YScTa2Ir4P4 (Pm)
functional: DFT-PBEsol
volume per atom: 17.6 Å3/atom

potassium vanadium nitride (KVN2) (I41/amd)
functional: MACE-MPA-0 (machine-learned potential)
volume per atom: 17.7 Å3/atom

TeBiCl (Cmc21)
functional: PET-MAD-S 1.6+D3(BJ) (machine-learned potential)
volume per atom: 32.8 Å3/atom

scandium lithium silver selenide (Sc4LiAg3Se8) (I-4)
functional: DFT-HSE06
volume per atom: 21.7 Å3/atom

intermetallic SrPd2Al (Pmmn)
functional: DFT-r2SCAN
volume per atom: 22.2 Å3/atom

intermetallic FePd5Cu6 (Immm)
functional: DFT-PBEsol
volume per atom: 12.8 Å3/atom

InGaAlP3 (Cmc21)
functional: DFT-HSE06
volume per atom: 22.1 Å3/atom

cesium rubidium silver antimonide (CsRb2Ag3Sb2) (R-3m)
functional: PET-MAD-S 1.6 (machine-learned potential)
volume per atom: 34.9 Å3/atom